Calculated properties

[MS2] intermetallic W2Rh3Zn (space group No. 123): mean density of states in a window of roughly ±0.2 eV centred on E_F = 0.487 states/eV per atom
[GGA-PBEsol] lead telluride PbTe2 (space group No. 140): mean density of states in a window of roughly ±0.2 eV centred on E_F = 0.195 states/eV per atom, Hill shear modulus = 17.09 GPa, Young's modulus (Voigt–Reuss–Hill average) = 45.50 GPa, C11 = 63.02 GPa, C12 = 48.83 GPa, C13 = 33.26 GPa